Calculated properties

Task: estimate the r²SCAN+rVV10 result for ScTe (scandium monotelluride) in P4<sub>2</sub>/mcm.
Answer: formation energy -1.29 eV per atom

Task: estimate the DFT (r2SCAN) result for CFSc<sub>2</sub> in I4<sub>1</sub>/amd.
Answer: formation energy -1.80 eV per atom

Q: What does DFT (r2SCAN) give for TaW<sub>8</sub> in I4/mmm?
A: The formation energy is -0.05 eV per atom.

Q: What does r²SCAN+rVV10 give for K2NaSc9In6Se18 in Cmcm?
A: The formation energy is -1.53 eV per atom.

Q: What does DFT (r2SCAN) give for Mg<sub>2</sub>As<sub>2</sub>O<sub>7</sub> (magnesium diarsenate) in C2/c?
A: The formation energy is -2.05 eV per atom.

Task: estimate the DFT (r2SCAN) result for Al<sub>2</sub>LaO<sub>6</sub>Y in Pmn2<sub>1</sub>.
Answer: formation energy -3.62 eV per atom

Task: estimate the DFT (r2SCAN) result for quaternary Heusler CoMnNiSn in F-43m.
Answer: formation energy -0.22 eV per atom

Q: What does DFT (r2SCAN) give for GaNi<sub>2</sub>Pt in Cmcm?
A: The formation energy is -0.37 eV per atom.

Task: estimate the r²SCAN+rVV10 result for AgIn<sub>3</sub>Se<sub>4</sub>Te in P1.
Answer: formation energy -0.55 eV per atom

Task: estimate the DFT (r2SCAN) result for La3AsS3 in R3c.
Answer: formation energy -2.33 eV per atom

Task: estimate the r²SCAN+D4 result for LiC<sub>32</sub>O<sub>4</sub>N<sub>2</sub>H<sub>33</sub> in P1.
Answer: formation energy -0.14 eV per atom

Q: What does DFT (r2SCAN) give for H<sub>3</sub>O<sub>9</sub>P<sub>7</sub> in P1?
A: The formation energy is -1.44 eV per atom.

Task: estimate the DFT (r2SCAN) result for C<sub>2</sub>NTa<sub>3</sub> in Immm.
Answer: formation energy -0.83 eV per atom

Task: estimate the DFT (r2SCAN) result for Ir<sub>6</sub>K<sub>3</sub>LaO<sub>19</sub> in R3.
Answer: formation energy -1.26 eV per atom

Q: What does DFT (PBEsol) give for CoO<sub>6</sub>RuSr<sub>2</sub> in P4/mbm?
A: The formation energy is -1.88 eV per atom.

Task: estimate the DFT (r2SCAN) result for Al<sub>6</sub>F<sub>27</sub>RbSi<sub>2</sub> in P6<sub>3</sub>/mmc.
Answer: formation energy -3.68 eV per atom